Task: estimate the r2SCAN result for a single CuInP2S6-type layer of CuAlP2Se6 (homogeneous polarization reversal with the lattice held fixed) (remark: not checked against measurements).
Answer: uniform polarization reversal barrier 102.32 meV per 10-atom cell

Q: What does LDA give for a single CuInP2S6-type layer of CuGaP2Se6 (homogeneous polarization reversal with the lattice held fixed) (remark: not checked against measurements)?
A: The uniform polarization reversal barrier is 22.13 meV per 10-atom cell.